Calculated properties

We ran r2SCAN on monoclinic MgSbF5 [No. 15] and found that its density is 4.02 g/cm³, its energy above competing phases is 70 meV/atom and its cohesive energy is 4.23 eV/atom. When orthorhombic BaIn4Te7 [No. 31] is calculated with r2SCAN+rVV10, the density is 5.55 g/cm³, the energy above competing phases is 45 meV/atom and the cohesive energy is 3.22 eV/atom. When monoclinic Hf6CN5 [No. 12] is calculated with r2SCAN, the density is 13.58 g/cm³, the energy above competing phases is 11 meV/atom, the cohesive energy is 7.60 eV/atom and the states at Fermi level is 0.25 per eV per atom. We ran r2SCAN+rVV10 on hexagonal Ba3(BO3)P [No. 194] and found that its density is 4.73 g/cm³, its energy above competing phases is -35 meV/atom and its cohesive energy is 5.68 eV/atom. We ran r2SCAN+U on cubic MgMo2O7 [No. 205] and found that its density is 3.05 g/cm³ and its energy above competing phases is 19 meV/atom. When Pb4As3 [R-3m] is calculated with r2SCAN+rVV10, the density is 8.91 g/cm³, the energy above competing phases is 9 meV/atom, the cohesive energy is 3.18 eV/atom and the states at Fermi level is 0.30 per eV per atom. We ran r2SCAN+rVV10 on stannite Cu2CdSnS4 [I-42m] and found that its density is 4.83 g/cm³, its energy above competing phases is 7 meV/atom and its cohesive energy is 3.70 eV/atom. Experiment gives it a density of 4.75 g/cm³ (tetragonal, experimental). When monoclinic Ba8Mn8O21 [No. 6] is calculated with r2SCAN+U, the density is 5.91 g/cm³ and the energy above competing phases is -1 meV/atom. When orthorhombic Ti7Sn3H2 [No. 65] is calculated with r2SCAN, the density is 6.28 g/cm³, the energy above competing phases is 4 meV/atom, the cohesive energy is 4.37 eV/atom and the states at Fermi level is 0.51 per eV per atom. When Sr6Y2Al4O15 [C2] is calculated with r2SCAN, the density is 4.50 g/cm³, the energy above competing phases is -9 meV/atom and the cohesive energy is 6.16 eV/atom. We ran rev-vdW-DF2 on Ba4GaO [P21/m] and found that its density is 4.48 g/cm³, its energy above competing phases is 66 meV/atom and its states at Fermi level is 1.14 per eV per atom. We ran r2SCAN on orthorhombic Zr2Tc [No. 63] and found that its density is 7.91 g/cm³, its energy above competing phases is -6 meV/atom, its cohesive energy is 6.18 eV/atom and its states at Fermi level is 0.67 per eV per atom. We ran r2SCAN on tetragonal Cu2HgGeTe4 [No. 82] and found that its density is 6.57 g/cm³, its energy above competing phases is 15 meV/atom, its cohesive energy is 2.78 eV/atom and its states at Fermi level is 0.04 per eV per atom. In experiments on Cu2HgGeTe4 (stannite, I-42m), the density is 6.783 g/cm³ (300 K, X-ray). When delafossite CuRhO2 [R-3m] is calculated with r2SCAN, the density is 7.04 g/cm³, the energy above competing phases is -36 meV/atom and the cohesive energy is 4.56 eV/atom. When cubic KAlO2 [No. 227] is calculated with r2SCAN, the density is 2.56 g/cm³ and the energy above competing phases is 78 meV/atom. When monoclinic PuNi4 [No. 12] is calculated with r2SCAN, the density is 11.74 g/cm³, the energy above competing phases is 1 meV/atom, the cohesive energy is 4.61 eV/atom and the states at Fermi level is 0.97 per eV per atom. In the lab, it shows a density of 11.3 g/cm³ (PuNi4 type, monoclinic, X-ray). When cubic Zr6PdZn [No. 200] is calculated with PBEsol, the density is 7.53 g/cm³, the energy above competing phases is 29 meV/atom and the states at Fermi level is 1.40 per eV per atom. When α-MnMoO4 [C2/m] is calculated with r2SCAN+U, the density is 4.14 g/cm³ and the energy above competing phases is 18 meV/atom. Experimentally, MnMoO4 (C2/m) has a density of 4.05 g/cm³ (monoclinic, 298 K). We ran r2SCAN on SmAgO2 [R-3m] and found that its density is 6.78 g/cm³ and its energy above competing phases is 12 meV/atom. When SnSb2Te3 [P-3m1] is calculated with r2SCAN+rVV10, the density is 6.47 g/cm³, the energy above competing phases is 23 meV/atom, the cohesive energy is 2.91 eV/atom and the states at Fermi level is 0.50 per eV per atom. When hexagonal Ca2CuZn2P3 [No. 194] is calculated with r2SCAN+rVV10, the density is 4.12 g/cm³, the energy above competing phases is -1 meV/atom and the cohesive energy is 3.73 eV/atom. We ran r2SCAN on hexagonal NaMgBO3 [No. 194] and found that its density is 2.86 g/cm³ and its cohesive energy is 5.52 eV/atom. We ran PBEsol on ZnIn5S8 [F-43m] and found that its density is 4.76 g/cm³, its energy above competing phases is 29 meV/atom and its states at Fermi level is 0.20 per eV per atom. When cubic MgTaRu2 [No. 225] is calculated with r2SCAN, the density is 11.24 g/cm³, the energy above competing phases is 11 meV/atom, the cohesive energy is 5.95 eV/atom and the states at Fermi level is 0.70 per eV per atom.